DFT results

DFT-LDA gives a 2D form of GeSb2SeTe3 (space group R3m) (thickness 1 layer) an ionization potential of 5.3 eV. DFT (PBE) predicts that ordered In0.6Al0.4P(11-20) surface (space group R3m) (6.1 Å thick layer) has an ionization potential of 5.4 eV. DFT (PBE) predicts that the (11-20) surface of Sr2F3Cl (space group R3m) (4.2 Å film) has an ionization potential of 6.7 eV. WC predicts that rh-In2O3(0001) surface (9.7 Å thick layer) has an ionization potential of 6.6 eV. Experiment gives In2O3 (Ia-3) an ionisation energy of 8.15 eV. PBE+D3(BJ) predicts that a sheet of Sb2STe2 (space group R3m) (2 layers) (remark: doubtful) has an ionization potential of 5.7 eV. WC gives GaAl2Sb3(11-20) surface (space group P3m1) (4.3 Å thick layer) an ionization potential of 4.9 eV. DFT (PBEsol) predicts that MgCd2O3(11-20) surface (space group P3m1) (6.9 Å thick layer) has an ionization potential of 5.7 eV. PBE+rVV10L gives ordered KBr0.5I0.5(110) surface (space group P4/mmm) (14.8 Å thick layer) an ionization potential of 5.3 eV. HSE06 hybrid DFT predicts that the (110) surface of zinc-blende HgSe (space group F-43m) (17.4 Å film) has an ionization potential of 5.7 eV. In experiments on HgSe (F-43m), the ionisation energy is 5.8 eV (photoelectric threshold). r2SCAN meta-GGA gives Ge2SiC(11-20) surface (space group P3m1) (7.0 Å thick layer) an ionization potential of 4.7 eV. HSE06@PBE gives ordered Ga0.6Al0.4As(010) surface (space group Cm) (4.0 Å thick layer) an ionization potential of 5.8 eV. r2SCAN+D3(BJ)-ATM predicts that a 2D form of MoSeTe (remark: doubtful) has an ionization potential of 5.1 eV.